B-doped silica glass with B/Si = 4/15 (simulated as Si30B8O72), reaction B-O + HF → B-F + H-O of one molecule with one B-O bond, in the product formed at one bond taken as typical, 1.36 Å long, attacked B 3-fold coordinated by O, leaving O attached to 1 B and 1 Si at 143° from the bond | r2SCAN+rVV10 (remark: the glass is a bond-switching model) | Bader effective charge of the B being attacked: 2.44 e | Bader charge on the leaving O atom: -1.44 e | Bader charge on the F atom of the molecule: -0.86 e | transferred-H Bader charge: 0.66 e
gaseous IrMeCl3⁻, singlet, anion of: trichloro(methyl)iridium | ωB97X-D3(BJ) (remark: a ground state's spin is unsure) | zero point energy (ZPE): 1.088 eV | lowest normal-mode frequency (harmonic): 76 cm-1 | highest vibrational frequency in the harmonic approximation: 3154 cm-1
amorphous 2:1:1 indium-gallium-zinc oxide, Zn atom (bonded to 4 O; 2.62 Å from the defect) at interstitial H (charge -1; as H on metal; nearest metals Ga at 1.8 Å, In at 2.1 Å, Zn at 2.6 Å, Zn at 2.7 Å and In at 3.0 Å) | DFT (r2SCAN) (remark: such values missed their lab check; a learned potential made the glass; usually not the lowest form at this charge) | ⁶⁷Zn quadrupolar coupling constant C_Q: 10.4 MHz | η_Q: 0.42
InGaZnO4 with an amorphous structure, In atom (bonded to 5 O; 2.91 Å from the defect) at an O vacancy (charge 0; the missing O was bonded to 3 In and 1 Zn; nearest metals In at 1.3 Å, In at 2.1 Å, Zn at 2.2 Å, In at 2.9 Å and Ga at 3.0 Å) | DFT (r2SCAN) (remark: such values missed their lab check, which had only other elements; a learned potential made the glass) | nuclear quadrupole interaction constant C_Q(¹¹⁵In): -310 MHz | η_Q: 0.15